Compound	Space group	System	Functional	Remark	Result
wurtzite-phase ZnO (10-10) surface without adsorbates	-	etch step *OH + *OH → *O + H2O(g) (H2O forming from OH and a neighbouring OH; once the site has reacted with 2 HBr), lateral cell size: 1.34 nm²	r²SCAN+rVV10	-	change in surface-normal dipole per cell at the TS vs. the pre-reaction surface (outward positive) -0.12 e Å; E_HOMO − E_vac of the slab (after the step, any gaseous product desorbed) -6.16 eV; vacuum-referenced energy of the slab's lowest unoccupied state after reaction and desorption of any volatile product -4.90 eV; shift in the out-of-plane dipole per cell relative to the pre-step surface (positive toward vacuum, after reaction and loss of any volatile product) -0.07 e Å
amorphous In-Ga-Zn-O (In:Ga:Zn = 3:1:1)	-	O atom (bonded to 2 In and 1 Ga at 1.78 to 2.18 Å), non-defective cell, melt-quench realization 5	HSE06 on r²SCAN geometries	such values missed their lab check; a learned potential made the glass	¹⁷O quadrupole coupling C_Q (eQV_zz/h) 4.81 MHz
hydroxylated α-cristobalite SiO2(101) (4.9 OH/nm², single silanols)	-	etch step (*O)SnF3 + HF(g) + H2O(g) → *OH + H2O(g) + SnF4(g) (HF breaking the last Sn-O back bond, with H2O as the proton's relay; once the site has reacted with 2 HF; Sn in place of the reacting Si atom; the site also has a dative bond to *OH), lateral cell size: 1.63 nm²	HSE06-D3(BJ)//r²SCAN+rVV10	r2SCAN+rVV10 missed its lab check on barriers; a barrierless path may exist; a higher saddle may lie on the way; the saddle covers only a later part of the step	saddle-point energy relative to the separated-reactant asymptote -0.31 eV
gaseous SiHClI	-	name: chloroiodosilyl radical	binary-encounter-Bethe (BEB) theory on G0W0 levels//ωB97X-D3(BJ)	not checked against measurements	rate coefficient for ionization by electron impact (Maxwell–Boltzmann distribution, k_BT_e = 2 eV) 5.3e-16 m³/s; rate coefficient for ionization by electron impact (Maxwell–Boltzmann distribution, k_BT_e = 3 eV) 4e-15 m³/s; rate coefficient for ionization by electron impact (Maxwell–Boltzmann distribution, k_BT_e = 5 eV) 2.3e-14 m³/s; rate coefficient for ionization by electron impact (Maxwell–Boltzmann distribution, k_BT_e = 10 eV) 1.1e-13 m³/s
P in the Σ19 (331)[1-10] symmetrical tilt grain boundary of fcc Cu	-	taking the place of copper atoms, 0.9 solute atoms per square nanometre	r2SCAN meta-GGA	-	shortest P–Cu interatomic distance 2.36 angstrom; Bader charge of the P solute -0.57 e; additional expansion perpendicular to the boundary plane vs. the clean boundary 0.00 angstrom
Ru	P6_3/mmc	C-F pair, with C interstitial and F substituting off-center for Ru,, periodic simulation cell of 96 sites	r2SCAN meta-GGA	not checked against measurements; may include binding to the vacancy beside F; the interaction reaches far, so further shells and periodic images may matter; only an order of magnitude, with no vibrational entropy	log10 of the equilibrium association constant K = [XY]/([X][Y]) in dilute solution at 100 °C (pair and free-solute concentrations per host atom) 12.3; log10 of the equilibrium association constant K = [XY]/([X][Y]) in dilute solution at 400 °C (pair and free-solute concentrations per host atom) 7.0
the reaction Ti(N(CH3)2)3(Cp)* → Ti(N(CH3)2)2(Cp)* + N(CH3)2* on Si-terminated C54-TiSi2(111) precovered with 7.7 CH3 per nm²	-	1.82 nm² cell	RPBE//rev-vdW-DF2	the barrier may be too high, as the path starts above the reactants' lowest state; the surface itself rearranges; the layer rearranges into a higher form than its reference, and a lower one may exist	saddle-point energy with respect to the gaseous reactant 3.92 eV
Ga-Zn-O in the amorphous phase (Ga:Zn at. ratio 1:1)	-	Ga atom (bonded to 4 O; 2.93 Å from the defect) at an O vacancy (charge 0; the missing O was bonded to 2 Ga and 1 Zn; nearest metals Ga at 1.7 Å, Zn at 1.9 Å, Ga at 2.9 Å, Ga at 3.0 Å and Ga at 3.6 Å)	LAK on r²SCAN geometries	such values missed their lab check; a learned potential made the glass; includes a lasting rearrangement of the glass	C_Q(⁷¹Ga) 16.1 MHz
HfZrO4	Pc	Si substituting for Hf adjacent to Si substituting for Hf, polar orthorhombic phase, Hf and Zr in alternate (001) planes, charge -1, spin 1/2, about C1 symmetry, nucleus: Hf with 7 O at 2.01 to 2.27 Å, 3.42 Å from the atom with the most spin	DD-PBE0 on HSE06 geometries	this charge is never the stable one	local spin population from Voronoi analysis 0.065 electrons
Si-substituted Pca2₁ Hf0.75Zr0.25O2, 6.25% of cation sites	-	no applied stress, one quasirandom Hf23Zr7Si2O64 supercell, single-domain homogeneous reversal, Pbcm-mediated, O crossing from one side of the cation planes to the other	DFT-LDA	not checked against measurements	barrier height for polarization switching 186.2 meV per formula unit; E_reversed − E_initial (dopants fixed in place) -0.4 meV per formula unit; spontaneous polarisation along c, taken as half the switched charge 79.3 μC/cm2
3C-GaP	-	W substituting for Ga, charge +1, spin 1, about Td symmetry, nucleus: P with 4 Ga at 2.35 to 2.37 Å, 5.94 Å from the atom with the most spin, mean of 12 alike	r²SCAN on HSE06 geometries	the isotropic part lacks core polarization	isotropic ³¹P hyperfine coupling constant 4.75 MHz; dipolar ³¹P hyperfine coupling T (A∥ = A_iso + 2T) 0.92 MHz
a-In2O3	-	In atom (bonded to 6 O; 3.30 Å from the defect) at interstitial H (charge -1; as H on metal; nearest metals In at 1.8 Å, In at 2.0 Å, In at 2.9 Å, In at 3.1 Å and In at 3.1 Å)	r2SCAN meta-GGA	such values missed their lab check, which had only other elements; a learned potential made the glass; usually not the lowest form at this charge; includes a lasting rearrangement of the glass	C_Q(¹¹⁵In) 167 MHz; electric-field-gradient (EFG) asymmetry η 0.86